{"compound": "Sn1 W3", "space_group": "Pm-3n, No. 223", "method": "PBEsol", "heat of formation [eV/atom]": 0.32}
{"compound": "Mo1 S1 Te1", "space_group": "R3m, No. 160", "system": "+1% (0001) biaxial strain", "method": "HSE06+D3(BJ)", "theoretical smallest direct gap [eV]": 1.757}